DFT results

| Crystal | Space group | Case | Theory | Remark | Result |
|---|---|---|---|---|---|
| δ′-Ti$_{2}$N | - | - | DFT-r2SCAN | - | lowest optical phonon at the zone centre (negative if imaginary) 217.0 cm⁻¹ |
| HfZrMoCu | No. 99 | - | DFT-HSE06 | - | lowest optical phonon at the zone centre (negative if imaginary) 72.33 cm⁻¹ |
| NiAs-type TiS | - | biaxially strained by -2.4% in the (10$\bar{1}$0) plane | DFT (LDA) | - | lowest optical phonon at the zone centre (negative if imaginary) 271.9 cm⁻¹ |
| V$_{5}$Pb | No. 65 | - | PET-OMat-S (machine-learned potential) | - | lowest optical phonon at the zone centre (negative if imaginary) 89.93 cm⁻¹ |
| TaRuGe | No. 187 | - | DFT-r2SCAN | - | lowest optical phonon at the zone centre (negative if imaginary) 115.4 cm⁻¹; resistivity from phonons at 300 K (in the basal plane) 33.32 μΩ cm; resistivity from phonons at 300 K (along c) 23.25 μΩ cm; electron-phonon coupling constant λ 0.774; electrons' mean free path at 300 K 4.056 nm |
| BePbSb$_{2}$ | No. 122 | biaxially strained by +1% in the (100) plane | DFT-PBEsol | - | lowest optical phonon at the zone centre (negative if imaginary) 40.79 cm⁻¹ |
| HfZn$_{5}$ | No. 65 | - | DFT-PBEsol | - | lowest optical phonon at the zone centre (negative if imaginary) 91.89 cm⁻¹ |
| ordered Rb$_{2}$S$_{0.5}$Te$_{0.5}$ | No. 166 | - | PET-OMat-S (machine-learned potential) | - | lowest optical phonon at the zone centre (negative if imaginary) 40.31 cm⁻¹ |
| HfZrRu2As2 | P-4m2 | - | DFT-PBEsol | - | lowest optical phonon at the zone centre (negative if imaginary) 82.83 cm⁻¹ |
| WCu$_{4}$Al$_{3}$ | No. 123 | - | PET-OMat-S (machine-learned potential) | - | lowest optical phonon at the zone centre (negative if imaginary) 72.41 cm⁻¹ |
| Hf$_{3}$TiIn | No. 44 | under uniaxial strain of +3% in the [100] direction | DFT-PBEsol | - | lowest optical phonon at the zone centre (negative if imaginary) 52.50 cm⁻¹ |
| Cu2CoSiS4 | Pc | - | DFT-PBEsol | not the ground state | lowest optical phonon at the zone centre (negative if imaginary) 68.62 cm⁻¹ |
| RbAg$_{2}$F$_{3}$ | No. 71 | - | PET-MAD-S 1.6 (machine-learned potential) | - | lowest optical phonon at the zone centre (negative if imaginary) 27.90 cm⁻¹ |
| ordered Cd$_{0.75}$Mg$_{0.25}$S$_{0.5}$Te$_{0.5}$ | No. 160 | - | PET-OMAD-S (machine-learned potential) | - | lowest optical phonon at the zone centre (negative if imaginary) 24.52 cm⁻¹; mean lattice thermal conductivity at 300 K 2.647 W/(m K); lattice thermal conductivity across the c axis at 300 K 3.257 W/(m K); lattice thermal conductivity along the c axis at 300 K 1.427 W/(m K); mean lattice thermal conductivity at 300 K with a single isotope of each element 2.695 W/(m K) |
| La2InGa3Al4 | Amm2 | +0.8% uniaxial strain along [001] | SevenNet-l3i5 (machine-learned potential) | - | lowest optical phonon at the zone centre (negative if imaginary) 41.03 cm⁻¹ |
| Be2STe | I-42d | +1.2% biaxial strain in the (001) plane | DFT-r2SCAN | - | lowest optical phonon at the zone centre (negative if imaginary) 126.7 cm⁻¹; mean electronic relative permittivity 6.142; long-wavelength refractive index (mean over directions) 2.478; birefringence (extraordinary less ordinary index) -0.011 |